DFT results

formula, case, theory, remark, ⁷¹Ga quadrupolar coupling constant C_Q [MHz]
"a-InGaZnO4 (low density, 5.53 g/cc)", "Ga atom (bonded to 4 O at 1.82 to 1.94 Å), melt-quench model no. 2, without defects", HSE06 on r²SCAN geometries, such values missed their lab check; a learned potential made the glass, 18.3